At the HSEsol level, Au2BiGe2Sb (space group No. 6) (under uniaxial strain of +0.5% in the [001] direction) (remark: doubtful: it relaxed to a cell whose proportions differ from the given one's by over 8%) shows a calculated energy gap of 0.0 eV. At the DFT-PBEsol level, CGaV2 (space group No. 160) shows a calculated energy gap of 0.0 eV.